crystal; case; theory; remark; distance from O to its nearest bonded Y neighbour [angstrom]; longest O–Y bond [angstrom]; surface–adsorbate O–Hf bond length [angstrom]
(111) facet of Y2O3 in the bixbyite structure, hydroxylated to 3.1 bridging OH per nm²; "surface O atom (bonded to 3 Y, and to Hf of the adsorbate; 0.5 Å below the adsorbate-free surface's top heavy atom) beside the adsorbed product of the step O-H* + HfCl4 → O-HfCl3* + HCl, θ = 0.52 nm⁻²"; r2SCAN+rVV10; the product may have lower forms; 2.33; 2.47; 1.94